First-principles data

Q: What does r²SCAN give for cubic NbTa2Mo (#216)?
A: The formation energy per atom is -0.05 eV per atom.